At the HSE06 on r²SCAN geometries level, an In atom (bonded to 5 O at 2.01 to 2.26 Å) in amorphous In2O3 (defect-free, quenched sample 3) (remark: such values missed their lab check, which had only other elements; a learned potential made the glass) shows a C_Q(¹¹⁵In) of -254 MHz.
At the LAK on r²SCAN geometries level, an In atom (bonded to 6 O; 2.90 Å from the defect) at an O vacancy holding one H (charge -1; as H on metal; the missing O was bonded to 2 In and 1 Ga; nearest metals In at 1.7 Å, In at 1.8 Å, In at 2.1 Å, In at 3.0 Å and In at 3.6 Å) in amorphous In-Ga-Zn oxide (In:Ga:Zn = 4:1:1) (remark: such values missed their lab check, which had only other elements; a learned potential made the glass; it may ionize in a larger cell; metals trap two of the electrons, and in HSE06 such forms are almost never as stable as charge +1; the sign means little, as η is near 1) shows a C_Q(¹¹⁵In) of 136 MHz.
According to LAK on r²SCAN geometries, an In atom (bonded to 5 O; 3.66 Å from the defect) at an O vacancy holding one H (charge +1; as H on metal; the missing O was bonded to 2 In and 1 Ga; nearest metals Ga at 1.9 Å, In at 2.1 Å, In at 2.5 Å, Ga at 3.3 Å and In at 3.7 Å) in reduced-density amorphous InGaZnO4 (ρ = 4.75 g cm⁻³) (remark: such values missed their lab check, which had only other elements; a learned potential made the glass) has a C_Q(¹¹⁵In) of 100 MHz.
According to DFT (r2SCAN), an In atom (bonded to 6 O; to 5 O without the defect; 3.85 Å from the defect) at an O vacancy holding one H (charge -1; as H on metal; the missing O was bonded to 3 In; nearest metals In at 2.1 Å, In at 2.2 Å, In at 2.3 Å, In at 2.6 Å and In at 3.6 Å) in amorphous In-Ga-Zn oxide (In:Ga:Zn = 10:1:1) (remark: such values missed their lab check, which had only other elements; a learned potential made the glass; it may ionize in a larger cell; metals trap two of the electrons, and in HSE06 such forms are almost never as stable as charge +1) has a C_Q(¹¹⁵In) of 194 MHz and a η (EFG) of 0.63.
According to HSE06 on r²SCAN geometries, an In atom (bonded to 5 O; to 6 O without the defect; 2.46 Å from the defect) at an O vacancy holding one H (charge +1; as H on metal; the missing O was bonded to 2 In and 2 Ga; nearest metals Ga at 1.8 Å, Ga at 2.1 Å, In at 2.5 Å, In at 2.5 Å and Zn at 3.2 Å) in non-crystalline In–Ga–Zn oxide with [In]:[Ga]:[Zn] = 4:2:3 (remark: such values missed their lab check, which had only other elements; a learned potential made the glass) has a C_Q(¹¹⁵In) of -134 MHz.
According to DFT (r2SCAN), an In atom (bonded to 6 O at 2.13 to 2.47 Å) in non-crystalline In–Ga–Zn oxide with [In]:[Ga]:[Zn] = 2:1:1 (defect-free, quenched sample 7) (remark: such values missed their lab check, which had only other elements; a learned potential made the glass) has a C_Q(¹¹⁵In) of -177 MHz and a η (EFG) of 0.27.
According to HSE06 on r²SCAN geometries, an In atom (bonded to 6 O at 2.18 to 2.38 Å) in amorphous oxide of In and Zn in the atomic ratio 1:2 (defect-free, quenched sample 1) (remark: such values missed their lab check, which had only other elements; a learned potential made the glass) has a C_Q(¹¹⁵In) of 94 MHz.
At the LAK on r²SCAN geometries level, an In atom (neighbours O at 2.09, 2.10, 2.15, 2.17 and 2.27 Å; H at 2.13 Å; nearest metal Ga at 3.02 Å; 2.13 Å from the defect) at interstitial H (charge -1; as H on metal; nearest metals In at 2.1 Å, In at 2.2 Å, In at 2.2 Å, In at 2.9 Å and Zn at 2.9 Å) in amorphous In-Ga-Zn oxide (In:Ga:Zn = 5:1:6) (remark: such values missed their lab check, which had only other elements; a learned potential made the glass; usually not the lowest form at this charge) shows a C_Q(¹¹⁵In) of -190 MHz and a η (EFG) of 0.57.
According to LAK on r²SCAN geometries, an In atom (bonded to 5 O; 3.92 Å from the defect) at an O vacancy holding one H (charge +1; as H on metal; the missing O was bonded to 2 In and 1 Ga; nearest metals In at 2.0 Å, In at 2.1 Å, Ga at 2.8 Å, In at 3.1 Å and Ga at 3.2 Å) in amorphous oxide of In and Ga in the atomic ratio 2:1 (remark: such values missed their lab check, which had only other elements; a learned potential made the glass; includes a lasting rearrangement of the glass; the sign means little, as η is near 1) has a C_Q(¹¹⁵In) of 296 MHz.
At the DFT (r2SCAN) level, an In atom (bonded to 5 O; to 7 O without the defect; 3.68 Å from the defect) at interstitial H (charge -1; as H on metal; nearest metals Ga at 1.5 Å, In at 2.3 Å, In at 2.5 Å, In at 3.3 Å and Ga at 3.4 Å) in amorphous oxide of In and Ga in the atomic ratio 3:1 (remark: such values missed their lab check, which had only other elements; a learned potential made the glass; usually not the lowest form at this charge; includes a lasting rearrangement of the glass) shows a C_Q(¹¹⁵In) of -264 MHz and a η (EFG) of 0.20.
According to DFT (r2SCAN), an In atom (bonded to 6 O; 3.87 Å from the defect) at interstitial H (charge -1; as a hydroxyl; nearest metals Zn at 2.4 Å, Zn at 2.4 Å, In at 2.7 Å, In at 2.7 Å and Ga at 2.7 Å) in non-crystalline In–Ga–Zn oxide with [In]:[Ga]:[Zn] = 5:1:3 (remark: such values missed their lab check, which had only other elements; a learned potential made the glass; it may ionize in a larger cell; metals trap two of the electrons, and in HSE06 such forms are almost never as stable as charge +1; the sign means little, as η is near 1) has a C_Q(¹¹⁵In) of -96 MHz and a η (EFG) of 0.91.
According to DFT (r2SCAN), an In atom (with a share of the trapped electrons; neighbours O at 2.19, 2.20, 2.23 and 2.24 Å; nearest metal In at 2.99 Å; 1.92 Å from the defect) at an O vacancy holding one H (charge -1; as H on metal; the missing O was bonded to 3 In; nearest metals In at 1.8 Å, In at 1.9 Å, In at 2.1 Å, Ga at 3.5 Å and In at 3.7 Å) in amorphous In-Ga-Zn oxide (In:Ga:Zn = 3:1:1) (remark: such values missed their lab check, which had only other elements; a learned potential made the glass; it may ionize in a larger cell; metals trap two of the electrons, and in HSE06 such forms are almost never as stable as charge +1) has a C_Q(¹¹⁵In) of 326 MHz and a η (EFG) of 0.68.
According to HSE06 on r²SCAN geometries, an In atom (bonded to 6 O; 3.53 Å from the defect) at an O vacancy holding one H (charge -1; as H on metal; the missing O was bonded to 1 In and 2 Ga; nearest metals Ga at 1.5 Å, Ga at 1.7 Å, In at 2.7 Å, Zn at 3.1 Å and In at 3.5 Å) in non-crystalline In–Ga–Zn oxide with [In]:[Ga]:[Zn] = 1:3:2 (remark: such values missed their lab check, which had only other elements; a learned potential made the glass; metals trap two of the electrons, and in HSE06 such forms are almost never as stable as charge +1) has a C_Q(¹¹⁵In) of 104 MHz.